DFT results

compound	functional	remark	average nearest-neighbor distance ⟨d_NN⟩ [Å]
bct indium metal	PBEsol	doubtful	3.238